First-principles data

| crystal | system | method | remark | polarization change from one side of the DW to the other [μC cm⁻²] |
|---|---|---|---|---|
| the 180° domain wall on (21-30) in wurtzite CuBr | an IDB* with a kink every 2½ cells, whose step moves those kinks, at -3% biaxial strain across the polar axis | DFT (r2SCAN) | not checked against measurements | 67.6 |